Computed values

According to r2SCAN+rVV10 on r2SCAN geometries, one impact of a neutral 5 eV Cl atom on reconstructed bare β-Si<sub>3</sub>N<sub>4</sub>(0001) (incident along the normal, aimed at a point 0.1 Å from the highest Si atom, on a line that passes 0.10 Å from Si 0.6 Å below the top and 1.66 Å from N at the top, slab at 0 K) (remark: not checked against measurements; one trajectory, not a mean) has a ΔE<sub>lasting</sub> = E(relaxed slab with Cl) + E(whatever left it, at rest) − E(untouched slab) − E(free Cl) of -1.46 eV.
At the PBEsol on r2SCAN geometries level, one impact of a neutral 25 eV Ar atom on mixed H/F-terminated Si(111) obtained by exchanging 5.2 H per nm² for F on the fully H-capped top Si atoms (incident along the normal, aimed at a point 0.1 Å from the highest Si atom, on a line that passes 0.10 Å from H 1.5 Å above the top and 0.10 Å from Si at the top, slab at 0 K) (remark: not checked against measurements; one trajectory, not a mean) shows a post-impact energy of the relaxed slab and all species leaving it, kinetic energy excluded, with respect to the original slab and the isolated projectile of 7.90 eV.
At the PBEsol on r2SCAN geometries level, one impact of a neutral 25 eV Ar atom on hydroxylated monoclinic HfO2(001), with 7.6 bridging OH per nm², after adding 7.6 HF per nm² (incident along the normal, on a line that passes 1.80 Å from H 0.1 Å above the top and 0.96 Å from F 0.9 Å below the top, slab at 0 K) (remark: not checked against measurements; a longer run might end differently; one trajectory, not a mean) shows a post-impact energy of the relaxed slab and all species leaving it, kinetic energy excluded, with respect to the original slab and the isolated projectile of 3.57 eV.
At the PBEsol on r2SCAN geometries level, one impact of a neutral 25 eV Ne atom on SiO<sub>2</sub> (amorphous, 1.4 free OH/nm²) (incident along the normal, on a line that passes 0.34 Å from O 0.6 Å below the top and 1.46 Å from Si 1.2 Å below the top, slab at 0 K) (remark: not checked against measurements; one trajectory, not a mean; a learned potential made the glass) shows a post-impact energy of the relaxed slab and all species leaving it, kinetic energy excluded, with respect to the original slab and the isolated projectile of 1.72 eV.
According to DFT (r2SCAN), one impact of a neutral 50 eV Ar atom on bare MgO(100) (incident along the normal, on a line that passes 0.62 Å from O at the top and 1.48 Å from Mg at the top, slab at 0 K) (remark: not checked against measurements; one trajectory, not a mean) has a post-impact energy of the relaxed slab and all species leaving it, kinetic energy excluded, with respect to the original slab and the isolated projectile of 13.44 eV.
At the r2SCAN+rVV10 on r2SCAN geometries level, one impact of a neutral 35 eV Ar atom on Cl-covered Si<sub>0.5</sub>Ge<sub>0.5</sub>(100)(2×1) (two Cl per dimer, one on each atom) (incident along the normal, aimed at a point 0.1 Å from the highest Si atom, on a line that passes 0.64 Å from Cl 1.9 Å above the top and 0.10 Å from Si at the top, slab at 0 K) (remark: not checked against measurements; the slab is thin for this impact; one trajectory, not a mean) shows a post-impact energy of the relaxed slab and all species leaving it, kinetic energy excluded, with respect to the original slab and the isolated projectile of 5.19 eV.
According to PBEsol on r2SCAN geometries, one impact of a neutral 35 eV Ar atom on bare amorphous Al2O3 (incident along the normal, aimed at a point 0.1 Å from the highest Al atom, on a line that passes 0.10 Å from Al 0.5 Å below the top and 1.69 Å from O at the top, slab at 0 K) (remark: not checked against measurements; one trajectory, not a mean; a learned potential made the glass) has a post-impact energy of the relaxed slab and all species leaving it, kinetic energy excluded, with respect to the original slab and the isolated projectile of 0.21 eV.